At the r²SCAN level, interstitial In near the interface of amorphous HfO2 on amorphous InGaZn4O7 (6.0 Å into the amorphous HfO2 from interface 1, bonded to 6 O at charge +3, bonded to 1 Hf + 3 O at charge +1) (remark: one site in one model; one charge is only metastable; the same calculation in HSE06 missed its lab check) shows an ε(+3/+1) − E_VBM, a-InGaZn4O7 of 2.79 eV.